First-principles data

Q: What does HSE06 give for a Cl-on-S substitution (site 10 of 10) in Ta<sub>3</sub>S<sub>5</sub> (P1) (x_Cl = 10%) (remark: doubtful: a hybrid seldom loses a moment, so this one has probably kept a false state from its start)?
A: The calculated HOMO-LUMO gap is 0.000 eV, the net spin magnetization integrated over the cell is 0.000 Bohr magnetons and the maximum site-projected spin moment is 0.022 Bohr magnetons.

Task: estimate the GGA-PBEsol result for neutral H at an interstitial site in In<sub>5</sub>GaP<sub>4</sub>As<sub>2</sub> (P3m1) (supercell of 36 atoms).
Answer: calculated HOMO-LUMO gap 0.000 eV

Q: What does HSE06 give for a neutral Na interstitial in glaserite-type Rb<sub>1.5</sub>Na<sub>0.5</sub>RuO<sub>4</sub> (supercell of 28 atoms)?
A: The calculated HOMO-LUMO gap is 0.710 eV, the net spin magnetization integrated over the cell is 7 Bohr magnetons and the maximum site-projected spin moment is 0.936 Bohr magnetons.

Q: What does TM give for a Mn-on-Sn substitution in stannite Cu<sub>2</sub>CdSnSe<sub>4</sub> (I-42m) (1/4 substitution)?
A: The calculated HOMO-LUMO gap is 0.000 eV.

Task: estimate the HSE06 result for Y3In3ZrTe8 (R-3m).
Answer: calculated HOMO-LUMO gap 0.018 eV

Task: estimate the LDA result for In6GaAs6Sb (Cm).
Answer: calculated HOMO-LUMO gap 0.000 eV

Q: What does SCAN give for an O-on-C substitution in Ta<sub>3</sub>Al<sub>2</sub>C (P4<sub>1</sub>32) (1/4 substitution)?
A: The calculated HOMO-LUMO gap is 0.000 eV.

Q: What does DD-r2SCANH give for a P-on-S substitution (site 1 of 4) in Bi<sub>3</sub>InS<sub>6</sub> (Cmc2<sub>1</sub>) (1/24 substitution)?
A: The calculated HOMO-LUMO gap is 0.986 eV, the net spin magnetization integrated over the cell is 1 Bohr magnetons and the maximum site-projected spin moment is 0.452 Bohr magnetons.

Task: estimate the GGA-PBEsol result for a neutral C vacancy defect (site 1 of 3) in a sheet of CuB2C8N8 (periodic cell with 19 atoms).
Answer: calculated HOMO-LUMO gap 0.941 eV

Q: What does HISS give for Cl substituting for O in BaTaRhO6 (P312) (16.7% Cl)?
A: The calculated HOMO-LUMO gap is 2.770 eV, the net spin magnetization integrated over the cell is 1 Bohr magnetons and the maximum site-projected spin moment is 0.632 Bohr magnetons.

Task: estimate the r²SCAN result for neutral Ag on the Li site in LiSr<sub>2</sub>AgO<sub>4</sub> (P4/mmm) (supercell of 32 atoms).
Answer: calculated HOMO-LUMO gap 0.000 eV

Q: What does GGA-PBEsol give for a Zn-on-In substitution (next to 4 As) in ordered InP<sub>0.5</sub>As<sub>0.5</sub> (Pmn2<sub>1</sub>) (1/16 substitution)?
A: The calculated HOMO-LUMO gap is 0.000 eV.

Q: What does r²SCAN give for ordered Cd<sub>0.125</sub>Hg<sub>0.875</sub>Te (Cm)?
A: The calculated HOMO-LUMO gap is 0.000 eV.

Q: What does r2SCAN+rVV10 give for Mg<sub>2</sub>Hg<sub>4</sub>Se<sub>3</sub>Te<sub>3</sub> (P1)?
A: The calculated HOMO-LUMO gap is 0.098 eV.

Task: estimate the HSE06 result for Sb substituting for Hg in MgHgZnS3 (C2) (1 in 5).
Answer: calculated HOMO-LUMO gap 0.943 eV, net spin magnetization integrated over the cell 1 Bohr magnetons and maximum site-projected spin moment 0.485 Bohr magnetons

Q: What does HSE06 give for an I-on-Se substitution (site 3 of 3) in enargite-type Cu<sub>3</sub>PSe<sub>4</sub> (1/16 substitution)?
A: The calculated HOMO-LUMO gap is 0.000 eV.

Q: What does GGA-PBEsol give for neutral Ge on the Mg site in MgAg<sub>2</sub>GeTe<sub>4</sub> (I-42m) (supercell of 32 atoms)?
A: The calculated HOMO-LUMO gap is 0.000 eV.

Task: estimate the GGA-PBEsol result for a neutral Se-on-Pb antisite (site 3 of 4) in Pb4S3Se (Cmmm) (32-atom cell).
Answer: calculated HOMO-LUMO gap 0.177 eV

Task: estimate the rVV10 result for an As-on-S substitution (site 3 of 3) in Hf<sub>2</sub>PtS<sub>6</sub> (P-3m1) (1/24 substitution).
Answer: calculated HOMO-LUMO gap 0.000 eV

Q: What does HSE06 give for a S-on-As substitution (site 1 of 2) in ordered In<sub>0.2</sub>Al<sub>0.8</sub>As<sub>0.4</sub>Sb<sub>0.6</sub> (R3m) (x_S = 25%)?
A: The calculated HOMO-LUMO gap is 0.000 eV.

Task: estimate the HSE06 result for a Cd-on-Co substitution in Cr<sub>2</sub>CoGaO<sub>6</sub> (R3) (1/4 substitution).
Answer: calculated HOMO-LUMO gap 0.940 eV, net spin magnetization integrated over the cell 23 Bohr magnetons and maximum site-projected spin moment 2.882 Bohr magnetons

Q: What does rVV10 give for a Sc-on-In substitution in beta-InSe (1/16 substitution)?
A: The calculated HOMO-LUMO gap is 0.000 eV.

Q: What does HSE06 give for a Ni-on-Cu substitution in CaCuAs (P31m) (1/9 substitution)?
A: The calculated HOMO-LUMO gap is 0.169 eV, the net spin magnetization integrated over the cell is 1 Bohr magnetons and the maximum site-projected spin moment is 0.934 Bohr magnetons.

Task: estimate the GGA-PBEsol result for Sc7NiCl12 (R-3) (remark: doubtful: the moment doesn't fit the electron count, so bands are partly filled on this k-mesh).
Answer: calculated HOMO-LUMO gap 0.000 eV